{"compound": "CoCrN2", "space_group": "P63mc", "system": "on the lattice of CoMoN2", "method": "PET-OMat-S (machine-learned potential)", "remark": "without LO-TO splitting", "ω_max(Γ) [cm^-1]": 618}